r2SCAN+rVV10, averaged at 300 K gives Mn3As2 (#224) an avg. mh* of 1.30 m_e.

DFT (r2SCAN) gives SnMoNb2H2 (#131) a highest Γ-point phonon frequency without LO–TO splitting of 1528 cm⁻¹, a wavenumber of the softest optical phonon of 93 cm⁻¹ and a H vibrational wavenumber (in phase with its own images) of 1251 cm⁻¹.

r2SCAN+rVV10 gives CuRbSe (#129) a theoretical band gap of 0.65 eV.

r2SCAN, of the electrons alone, at long wavelengths gives BaAl2TeBr6 (P1) an optical refractive index of 1.811 and a Δn of 0.056.

DFT (PBEsol) predicts that Hg6B3O10As (#146) has a density of 7.13 g/cc.

r2SCAN, of the electrons alone, at long wavelengths predicts that PrYCl6 (P-6) has an optical refractive index of 1.896 and a Δn of 0.081.

DFT (r2SCAN) gives spinel Rh2MgO4 a high-frequency dielectric constant ε∞ (r2SCAN) of 6.08.

DFT (r2SCAN) predicts that 2H ε-gallium monoselenide has a high-frequency dielectric constant ε∞ of 6.86. As measured, it has an electronic permittivity of 6.71 (ε, single crystal, in the basal plane, 298 K, reflectance and transmittance).